PBEsol gives PbSi5 (C2/m) a lowest optical phonon at the zone centre (negative if imaginary) of 35.35 cm⁻¹.

r2SCAN predicts that the Sr-Mg-Pd compound SrMg3Pd2 (P6/mmm) has a resistivity times mean free path, ρλ (along c) of 9.116 10⁻¹⁶ Ω m².